Simulation summary

Calculations on a Ga atom (neighbours O at 1.86, 1.87, 1.90 and 1.91 Å; nearest metal Ga at 2.87 Å; 2.28 Å from the defect) at an O vacancy (charge +2; the missing O was bonded to 2 Ga and 1 Zn; nearest metals Ga at 2.0 Å, Ga at 2.3 Å, Zn at 2.5 Å, Ga at 3.1 Å and Ga at 3.4 Å) in amorphous Ga-Zn-O with Ga:Zn = 2:1 with LAK ΔSCF on r2SCAN geometries (remark: not checked against measurements; a learned potential made the glass; includes a lasting rearrangement of the glass; without the cell's charged background, about 0.2 eV higher per unit of positive charge) yield a Ga 2p core-level shift (CLS) from the mean Ga binding energy in the pristine film of 0.90 eV.
With HSE06 ΔSCF on r2SCAN geometries, we obtain for a Ga atom (neighbours O at 1.83, 1.85, 1.90 and 1.91 Å; nearest metal Zn at 2.93 Å) in amorphous In-Ga-Zn oxide (In:Ga:Zn = 1:3:6) (defect-free, quenched sample 5) (remark: not checked against measurements; a learned potential made the glass) a Ga 2p core-level shift (CLS) from the mean Ga binding energy in the pristine film of 0.08 eV.
With r2SCAN ΔSCF, we obtain for a Ga atom (with a share of the trapped electrons; neighbours O at 1.90, 1.90 and 1.96 Å; nearest metal Ga at 2.64 Å; 1.52 Å from the defect) at an O vacancy (charge 0; the missing O was bonded to 3 Ga; nearest metals Ga at 1.5 Å, Ga at 1.8 Å, Ga at 2.4 Å, Zn at 3.2 Å and Ga at 3.5 Å) in amorphous Ga-Zn oxide (Ga:Zn = 5:1) (remark: not checked against measurements; a learned potential made the glass) a Ga 2p core-level shift (CLS) from the mean Ga binding energy in the pristine film of -0.26 eV.